InP, (110) surface, film 12.5 angstroms in thickness
functional: PBEsol
surface energy σ: 0.70 J/m^2
experimental value: surface energy 0.86 J/m² ((110) face, fracture surface energy)

beta-Sn3N4, (0001) surface, film 3.5 angstroms in thickness
functional: PBE+D3
remark: doubtful: it includes the strain energy of another functional's geometry
surface energy σ: 0.93 J/m^2

ZnGeN2 (R-3m), (10-10) surface, film 4.3 angstroms in thickness
functional: PBEsol
surface energy σ: 1.90 J/m^2

Ni4Pt3 (C2/m), (100) surface, film 10.7 angstroms in thickness
functional: MEAM (force field)
surface energy σ: 2.04 J/m^2

TaAlO4 (P2/c), (001) surface, film 9.8 angstroms in thickness
functional: LDA
remark: doubtful: it includes the strain energy of another functional's geometry
surface energy σ: 1.87 J/m^2

Bi2Ca (Cmcm), (001) surface, film 11.3 angstroms in thickness
functional: r2SCAN+D3(BJ)
remark: doubtful: it includes the strain energy of another functional's geometry
surface energy σ: 0.72 J/m^2

PtK2Si2 (P-3m1), (11-20) surface, film 5.7 angstroms in thickness
functional: revPBE
remark: doubtful: it includes the strain energy of another functional's geometry
surface energy σ: 0.14 J/m^2

SnGeTe2 (Cm), (010) surface, 6.4 Å film
functional: r2SCAN
surface energy σ: 0.34 J/m^2

TiSiO4 (Cmmm), (010) surface, film 6.4 angstroms in thickness
functional: rigid-ion Morse (force field)
surface energy σ: 1.53 J/m^2

CoCuAl (P3m1), (11-20) surface, 5.3 Å film
functional: PBE
surface energy σ: 1.46 J/m^2

Ta2CN (Imm2), (100) surface, 6.0 Å film
functional: PW91
remark: doubtful: it includes the strain energy of another functional's geometry
surface energy σ: 3.02 J/m^2

CsCl-type MgRh (Pm-3m), (110) surface, 13.1 Å film
functional: PBE
remark: doubtful: it includes the strain energy of another functional's geometry
surface energy σ: 1.46 J/m^2

BeTiCTe (R3m), (11-20) surface, 8.4 Å film
functional: PBE
remark: doubtful: it includes the strain energy of another functional's geometry
surface energy σ: -1.02 J/m^2

EuGe2-type SrGe2, (11-20) surface, film 8.4 angstroms in thickness
functional: r2SCAN
surface energy σ: 0.67 J/m^2

Cs3HF2 (Immm), (001) surface, film 6.4 angstroms in thickness
functional: PBEsol+D3(BJ)
remark: doubtful: it includes the strain energy of another functional's geometry
surface energy σ: 0.43 J/m^2

CoReP (Pnma), (010) surface, film 7.6 angstroms in thickness
functional: LDA
remark: doubtful: it includes the strain energy of another functional's geometry
surface energy σ: 2.91 J/m^2

NiBaS2 (P4/nmm), (100) surface, film 10.8 angstroms in thickness
functional: PBEsol
surface energy σ: 0.71 J/m^2

GaAlN2 (P3m1), (11-20) surface, 7.9 Å film
functional: PBEsol
surface energy σ: 2.16 J/m^2

GaAu (Pnma), (001) surface, film 16.1 angstroms in thickness
functional: PBE
surface energy σ: 0.82 J/m^2

ordered ZnS0.5Se0.5 (R3m), (11-20) surface, film 5.9 angstroms in thickness
functional: PBE
surface energy σ: 0.37 J/m^2

Ag, (001) surface, film 12.2 angstroms in thickness
functional: CHGNet 0.3.0 (machine-learned potential)
surface energy σ: 0.56 J/m^2
experimental value: Ag (Fm-3m): mean surface energy 1.13 J/m²

TiNbCN (P4/mmm), (110) surface, 8.8 Å film
functional: WC
remark: doubtful: it includes the strain energy of another functional's geometry
surface energy σ: 1.67 J/m^2

ZnSiN2 (R3m), (11-20) surface, 6.1 Å film
functional: PBEsol
surface energy σ: 1.27 J/m^2

Ni6Co (C2/m), (100) surface, film 9.9 angstroms in thickness
functional: r2SCAN
remark: doubtful: it includes the strain energy of another functional's geometry
surface energy σ: 2.49 J/m^2

NiFeB (Fmmm), (110) surface, film 5.3 angstroms in thickness
functional: PBEsol
surface energy σ: 2.77 J/m^2

NiPtSi2 (Pmc2_1), (010) surface, film 11.5 angstroms in thickness
functional: SevenNet-l3i5 (machine-learned potential)
surface energy σ: 1.82 J/m^2

CoPtAgAl (F-43m), (110) surface, 8.6 Å film
functional: r2SCAN
remark: doubtful: it includes the strain energy of another functional's geometry
surface energy σ: 1.25 J/m^2

WSiC2 (R3m), (11-20) surface, film 9.3 angstroms in thickness
functional: PBEsol
surface energy σ: 2.19 J/m^2

Mg5Ge (R32), (10-10) surface, 7.8 Å film
functional: SevenNet-l3i5 (machine-learned potential)
surface energy σ: 0.44 J/m^2

FeCo (Cmmm), (010) surface, film 8.1 angstroms in thickness
functional: EAM (force field)
surface energy σ: 1.78 J/m^2

TaTiVC3 (I4mm), (110) surface, film 4.3 angstroms in thickness
functional: PET-OMAD-S (machine-learned potential)
surface energy σ: 1.78 J/m^2

chalcopyrite AlCuTe2, (110) surface, film 6.4 angstroms in thickness
functional: PBE
remark: doubtful: it includes the strain energy of another functional's geometry
surface energy σ: 0.32 J/m^2